DFT results

Formula & Space group & Case & Theory & Remark & Result & expt. \\
\hline
AuCuAgI$_{2}$Br$_{2}$ & C2 & - & PET-OMat-S (machine-learned potential) & doubtful: it relaxed to a cell whose proportions differ from the given one's by over 8% & average volume per atom 32.5 Å³ per atom & - \\
HgLiRbKF$_{6}$ & I$\bar{4}$m2 & - & SevenNet-0 (machine-learned potential) & - & average volume per atom 15.8 Å³ per atom & - \\
CaLaIr$_{4}$As$_{4}$ (calcium lanthanum iridium arsenide) & P4/mmm & biaxial ε$_{∥}$ = +3%, (001) plane & EV93 & - & electronic DOS in a window of about ±0.2 eV centered on the Fermi energy 0.592 states/eV per atom & - \\
BaMg$_{2}$AgSi (barium magnesium silver silicide) & I4mm & - & PBEsol & - & average volume per atom 24.4 Å³ per atom & - \\
La-Pd-Cu-Li compound LaPdCuLi & R3m & - & PBEsol & - & average volume per atom 19.4 Å³ per atom & - \\
Ag$_{6}$Si$_{2}$O$_{7}$ (silver disilicate) & C2/m & - & r2SCAN+rVV10 & - & theoretical E$_{g}$ 0.48 eV & - \\
Ta-Ag-Al compound TaAg$_{2}$Al$_{5}$ & I4/mmm & - & PET-OMat-S (machine-learned potential) & - & formation enthalpy -0.15 eV per atom & - \\
In$_{4}$HgSb$_{4}$Se & R3m & under uniaxial strain of +0.8% in the [11$\bar{2}$0] direction & PBEsol & - & energy difference ΔE with respect to the unstrained lattice 0.276 meV atom⁻¹; uniaxial stress (tension positive) 0.364 GPa & - \\
SnSi8C & R3m & - & PET-MAD-S 1.6 (machine-learned potential) & - & average volume per atom 19.4 Å³ per atom & - \\
UCs$_{2}$O$_{2}$I$_{4}$ & C2/m & - & BEEF-vdW & - & bulk modulus B$_{0}$ 9 GPa & - \\
NaLi$_{5}$S$_{6}$ (sodium lithium sulfide) & R32 & - & vdW-DF & doubtful: it includes the strain energy of another functional's geometry & formation enthalpy -1.13 eV per atom & - \\
NaMnAsO4 & I-4 & - & r2SCAN+SOC & - & theoretical E$_{g}$ 1.72 eV & - \\
RuBaGeO$_{6}$ & P312 & - & rSCAN & - & electronic DOS in a window of about ±0.2 eV centered on the Fermi energy 0.403 states/eV per atom; DOS spin polarization near E$_{F}$ 99.25 %; maximum local spin moment 1.420 Bohr magnetons & - \\
MoPtB$_{2}$ (molybdenum platinum boride) & Pnma & - & SevenNet-l3i5 (machine-learned potential) & without LO-TO splitting & highest-frequency Γ mode without LO–TO splitting 787 cm^-1 & - \\
RuCu3Al3 & R3m & - & vdW-DF & - & electronic DOS in a window of about ±0.2 eV centered on the Fermi energy 0.506 states/eV per atom & - \\
Mg-Li-Ag compound Mg$_{3}$LiAg$_{2}$ & P4/mmm & - & MN12-SX & - & electronic DOS in a window of about ±0.2 eV centered on the Fermi energy 0.277 states/eV per atom & - \\
SrAl$_{2}$As$_{2}$ (strontium aluminum arsenide) & R$\bar{3}$m & - & r2SCAN+rVV10 & doubtful: it includes the strain energy of another functional's geometry & formation enthalpy -0.81 eV per atom & - \\
Ag$_{2}$GeSTe$_{2}$ & Cmc2$_{1}$ & - & r²SCAN & - & cell parameter a 13.19 Å; unit-cell parameter b 7.394 Å; unit-cell edge length c 6.864 Å; ρ$_{calc}$ 5.710 g/cm3; average nearest-neighbor distance ⟨d$_{NN}$⟩ 2.471 Å; smallest first-neighbour distance of silver 2.546 Å & - \\
Mg-La-Ru compound MgLa$_{3}$Ru & Pm$\bar{3}$m & - & r²SCAN & - & average volume per atom 33.9 Å³ per atom & - \\
BaPbSn2O6 & Pmm2 & - & SevenNet-l3i5 (machine-learned potential) & - & minimum optical phonon frequency ω$_{min}$ at the Γ point (imaginary modes negative) 35.36 cm^-1 & - \\
rhombohedral diantimony tritelluride & - & applied [1$\bar{1}$00]–[0001] shear of +3.38% & LDA & doubtful: the gap is so narrow that the bands may be crossed or inverted & theoretical E$_{g}$ 0.03 eV & unstrained Sb2Te3 (tetradymite, R-3m): band gap 0.3 eV (298 K) \\
Pb$_{8}$AgCuAu$_{2}$Ni$_{4}$ & C2/m & pressurized to 2 GPa & optB88-vdW & - & electronic DOS in a window of about ±0.4 eV centered on the Fermi energy 0.528 states/eV per atom & - \\
Ga₄SSeTe₄ & R3m & - & rev-vdW-DF2 & - & formation enthalpy -0.25 eV per atom & - \\
MgIn$_{2}$SnN$_{4}$ (magnesium indium tin nitride) & I$\bar{4}$2m & - & r2SCAN+D3(BJ) & doubtful: it includes the strain energy of another functional's geometry & formation enthalpy -0.33 eV per atom & - \\